Simulation summary

Formula & Space group & Functional & Remark & d11 coefficient [pC/N] & d12 coefficient [pC/N] & d13 coefficient [pC/N] & d15 coefficient [pC/N] & d24 coefficient [pC/N] & d26 coefficient [pC/N] \\
\hline
SnHPO3 & Cc & r²SCAN+rVV10 and r²SCAN & signs depend on the cell's orientation & 6.2 & -3.0 & 7.8 & 10.0 & 9.9 & -16.6 \\